DFT results

| Formula | Space group | Case | Functional | Remark | Result |
|---|---|---|---|---|---|
| alpha-aluminium oxide | - | Mg_Al–Zr_Al center, in its lowest form at each charge | HSE06 | not checked against measurements | relaxation volume (charge -1, Fermi level at the valence band top) 16.8 Å³; relaxation volume (charge -1, Fermi level at the conduction band bottom) 8.6 Å³ |
| Zr₄Al₃ | P6/mmm | Oᵢ–V_Al center | r2SCAN | - | relaxation volume (189-site supercell) 6.6 Å³; distance from the defect atom to the nearest Zr atom 2.01 Å; distance from the O defect atom to the center of the vacant site 2.66 Å |